Calculated properties

GeSiO4(010) surface in Pc, #7, 7.1 Å film
functional: PBE0@PBE
CBM depth below vacuum: 4.05 eV

MgO in Fm-3m, (001) surface, 6.3 Å film
functional: PBE0@PBE
theoretical band gap E_g: 5.77 eV
expt.: bulk MgO (Fm-3m): band gap 7.8 eV (direct)

rutile VO2 in P42/mnm
functional: PBEsol
average DOS within approximately ±0.2 eV of the Fermi level: 0.502 states/eV per atom
degree of spin polarisation around E_F: 82.85 %
max. atomic spin moment m_s: 1.014 μ_B

TaHf2Se6 in P-3m1, #164, Cl dopant on a Se site (site 2 of 3), 1 in 24
functional: rev-vdW-DF2
remark: doubtful
ΔE_sub: -0.79 eV

Ni3Sb4 in C2/m, #12
functional: PET-OMat-S (machine-learned potential)
minimum optical phonon frequency ω_min at the Γ point (imaginary modes negative): 81.06 cm^-1

BaZnOS in Cmcm, (100) surface, 5.9 Å film
functional: PBEsol
VBM depth below vacuum: 4.63 eV

Sc3Y2N5 in I4/mmm, #139
functional: PBEsol
minimum optical phonon frequency ω_min at the Γ point (imaginary modes negative): 117.7 cm^-1

Mo3WGe4Si4 in P4mm, #99, Ga dopant on a Si site (next to 3 Ge, 3 Mo, 2 Si and 2 W), 1 in 8
functional: PBE
average DOS within approximately ±0.4 eV of the Fermi level: 0.231 states/eV per atom

delta-Ni2Si(100) surface, 4.9 Å film
functional: revPBE
WF: 4.52 eV
expt.: Ni2Si (Pnma): work function 4.9 eV

HfZrO4(100) surface in I-4m2, #119, 4.0 Å film
functional: PBE
VBM depth below vacuum: 7.34 eV

B20 AlPd(001) surface, 7.4 Å film
functional: MEAM (force field)
surface energy γ: 1.29 J/m^2

Hf3CeO8 in Pm-3m, #221
functional: PBE
enthalpy of formation: -3.43 eV per atom

InBP2(11-20) surface in P3m1, #156, 7.3 Å film
functional: PBE
CBM depth below vacuum: 4.25 eV

1T-SnS2, sheet, 1 layer
functional: r2SCAN+D3(BJ)
cleavage energy E_cl: 0.28 J/m^2

CuNi2Co2 in R-3m, #166
functional: EAM (force field)
bulk modulus B: 165 GPa

AlGa2InO6 in R3, #146, Hg dopant on an Al site, 1 in 4
functional: PBEsol+D3
theoretical maximum gap around the Fermi energy: 1.440 eV
theoretical gap between the highest occupied and lowest unoccupied levels: 0.000 eV

ZrTiN2 in R-3m, neutral Zr vacancy, 28-atom cell, from the pure elements
functional: PBEsol
formation energy E_f: 2.90 eV

TiHf2S3Se3 in P3m1, #156
functional: HSEsol
theoretical maximum gap around the Fermi energy: 0.283 eV
theoretical gap between the highest occupied and lowest unoccupied levels: 0.283 eV

MoW4(0001) surface in R-3m, #166, 13.6 Å film
functional: r2SCAN
WF: 4.26 eV

Ti2GeO6 in C222, #21
functional: r2SCAN
theoretical band gap E_g: 4.24 eV

ferroelectric LiNbO3 in R3c, (11-20) surface, 7.7 Å film
functional: HSE06
theoretical band gap E_g: 4.01 eV
expt.: bulk LiNbO3 (trigonal, R3c): band gap 4.0 eV

GaSiGe2 in P1, #1, neutral Ga vacancy (next to 3 Ga, 4 Ge and 3 Si), 32-atom cell, from the pure elements
functional: PET-OMat-S (machine-learned potential)
remark: doubtful: it relaxed to a cell whose proportions differ from the given one's by over 8%
formation energy E_f: 0.47 eV

PbCl2-type CaF2, neutral Ca vacancy, 24-atom cell
functional: PW91
total spin magnetic moment of the cell: 2 μ_B
max. atomic spin moment m_s: 0.339 μ_B

SrCl2(010) surface in Pnnm, #58, 10.0 Å film
functional: r2SCAN+D3(BJ)
CBM depth below vacuum: 2.05 eV

ZrSrBaGeO6 in F-43m, #216, K dopant on a Ba site, 1 in 4
functional: WC
remark: doubtful: it includes the strain energy of another functional's geometry
ΔE_sub: 4.43 eV

Ti2Cl3Br3 in R3, #146
functional: optB88-vdW
net magnetization: 0.25 μB/atom

AgCl in R-3m, #166, S dopant on a Cl site, under -3% of biaxial strain in the (111) plane, 12.5% S
functional: PBE
a-axis lattice constant: 3.845 angstrom
c-axis lattice parameter: 10.06 angstrom
mean dopant–neighbour distance over the 6 closest atoms: 2.595 angstrom
relative change in volume per atom: -0.840 %

Ga4P2AsSb(11-20) surface in R3m, #160, 6.1 Å film
functional: r2SCAN
VBM depth below vacuum: 5.28 eV

AlInCu2O4(10-10) surface in P-3m1, #164, 10.6 Å film
functional: r2SCAN+rVV10
remark: doubtful: it includes the strain energy of another functional's geometry
surface energy γ: 0.80 J/m^2

Pb2FeTaO6 in Fm-3m, neutral Pb vacancy, 40-atom cell
functional: PBEsol
remark: not the ground state; doubtful: the cell isn't fully relaxed
total spin magnetic moment of the cell: 16.8 μ_B
max. atomic spin moment m_s: 3.276 μ_B

Ge5Si3 in R3m, #160, neutral Ge vacancy (site 4 of 10), 48-atom cell
functional: PBEsol
mean outward displacement of first-shell atoms from the defect site: -0.397 angstrom
max. displacement of host atoms: 0.561 angstrom

In4Sb3As in P-43m, #215, neutral In self-interstitial, 32-atom cell, from the pure elements
functional: PBE
remark: doubtful: it includes the strain energy of another functional's geometry
formation energy E_f: 1.36 eV